Computed values

Calculations on Al3InGa2As6 (P1) with PET-OMat-S (machine-learned potential) yield an excess enthalpy over a mechanical mixture of Imm2 In2GaAs3 and Imm2 Al2GaAs3 of 4.916 meV atom⁻¹.
With PBE+D3, we obtain for AlIn3Ga2As6 (P1) (remark: doubtful: it includes the strain energy of another functional's geometry) an excess enthalpy over a mechanical mixture of Imm2 In2GaAs3 and Imm2 Al2GaAs3 of 4.535 meV atom⁻¹.
With r2SCAN+rVV10, we obtain for AlInGaAs3 (Cc) (remark: doubtful: it includes the strain energy of another functional's geometry) an excess enthalpy over a mechanical mixture of Imm2 In2GaAs3 and Imm2 Al2GaAs3 of 0.936 meV atom⁻¹.